DFT results

Formula & Space group & Case & Method & Result \\
\hline
MgS2TeZn2 & Imm2 & - & PBEsol & formation energy -0.8 eV per atom \\
MgRh2 intermetallic & - & thin film exposing the (10-10) face, ~13 Å thick & HSE12s & WF 3.9 eV \\